Calculated properties

[BLYP] hcp thulium (remark: 4f moments left out): spin moment of Tm = 0.00 μB [experiment: ordered moment 7 μB (hexagonal, for Tm, neutron diffraction)]
[revPBE] rock-salt thulium(II) telluride [Fm-3m, #225], 4f in valence: spin moment of Tm = 1.14 μB